Simulation summary

Task: estimate the r2SCAN meta-GGA result for the Σ5 (310)[001] symmetric tilt coincidence-site-lattice boundary in CsCl-type RuAl with Zn occupying the Ru site (most stable site, solute coverage of 1 atom per 0.84 nm²).
Answer: shortest Zn-Al distance from the solute 2.41 Å, shortest Zn-Ru distance from the solute 2.50 Å, QTAIM charge of the Zn solute 0.00 e and zinc solute atomic volume from Voronoi analysis 16.0 Å3